Computed values

crystal & space group & case & method & result \\
\hline
parkerite-type Bi2Rh3Se2 & - & - & PBEsol & bulk modulus 75 GPa \\
La2O6ScY & P21/c & - & HSE06 & theoretical VBM–CBM gap 6.1 eV \\
Sr2MgAg4Ga3 & P-4m2 & neutral Ga vacancy (4-fold site), 30-atom cell, from the pure elements & r2SCAN & formation energy E_f 1.4 eV \\
Ga2IrSc & - & (110)-oriented slab, thickness t ≈ 8 Å (ordered-cell indices), Mg substitution at the outermost Sc sites & LDA & density of states N(E) averaged over approximately E_F ± 0.2 eV 0.406 states/eV per atom \\